Computed values

When KTaO3 (space group Pm-3m) (+0.75% biaxial strain in the (110) plane) is calculated with PBEsol, the lowest q = 0 optical phonon frequency ν_opt (minus sign if imaginary) is -69.25 cm^-1.